First-principles data

When an Al atom (bonded to 3 Cl, and to Ge of the surface) of intact adsorbed AlCl3 on clean Si₀.₅Ge₀.₅(100)-p(2×2) with buckled dimers (coverage 0.82 per nm²) is calculated with r²SCAN+rVV10 (remark: one random arrangement of the alloy), the shortest Al–Cl bond length is 2.09 Å, the maximum bond distance r_max(Al–Cl) is 2.36 Å, the interatomic distance of the Al-Ge bond (adsorbate to substrate) is 2.47 Å and the z coordinate relative to the highest non-hydrogen atom of the slab without adsorbate is 1.7 Å.